{"compound": "CdSiF6", "space_group": "R-3", "method": "SG4", "bulk modulus K [GPa]": 20}
{"compound": "SSb₂Sn₂Te₄", "space_group": "P-3m1, No. 164", "method": "rVV10", "bulk modulus K [GPa]": 38}
{"compound": "KCsLi2S2", "space_group": "P4mm", "method": "PET-MAD-S 1.6 (machine-learned potential)", "bulk modulus K [GPa]": 23}
{"compound": "BrMgS₂Sb", "space_group": "C2/m, No. 12", "method": "DFT-PBEsol", "bulk modulus K [GPa]": 40}
{"compound": "ordered Ta₀.₅Nb₀.₅RhPtZn", "space_group": "C222, No. 21", "method": "hybrid DFT (HSE06)", "bulk modulus K [GPa]": 237}
{"compound": "Fe₃Pd₂Pt", "space_group": "Cmmm, No. 65", "method": "EAM (force field)", "bulk modulus K [GPa]": 177}
{"compound": "ordered InP₀.₁₂₅As₀.₆₂₅Sb₀.₂₅", "space_group": "R3m, No. 160", "method": "DFT-PBEsol", "bulk modulus K [GPa]": 52}
{"compound": "ordered Cu₃In₀.₅Al₀.₅", "space_group": "P-6m2, No. 187", "method": "PET-OMAD-S (machine-learned potential)", "bulk modulus K [GPa]": 124}
{"compound": "AlCaGa₂Zn", "space_group": "I-4m2, No. 119", "method": "DFT-PBEsol", "bulk modulus K [GPa]": 67}
{"compound": "Sn3TeSeI2", "space_group": "Cm", "method": "DFT-PBEsol", "bulk modulus K [GPa]": 19}
{"compound": "Ba₂O₆PbTi", "space_group": "Amm2, No. 38", "method": "DFT-PBEsol", "bulk modulus K [GPa]": 112}
{"compound": "AuClRb₂", "space_group": "Cmcm, No. 63", "method": "DFT-PBEsol", "bulk modulus K [GPa]": 15}
{"compound": "AlRhSrZr", "space_group": "F-43m, No. 216", "method": "DFT-PBEsol", "bulk modulus K [GPa]": 99}
{"compound": "HfTiN2S", "space_group": "I4mm", "method": "AM05", "bulk modulus K [GPa]": 136}
{"compound": "Al₂AuCuTe₄", "space_group": "I-42m, No. 121", "method": "PET-OMAD-S+D3(BJ) (machine-learned potential)", "bulk modulus K [GPa]": 62}
{"compound": "Ag₂Ga₂Zn", "space_group": "P-3m1, No. 164", "method": "MACE-MPA-0 (machine-learned potential)", "bulk modulus K [GPa]": 63}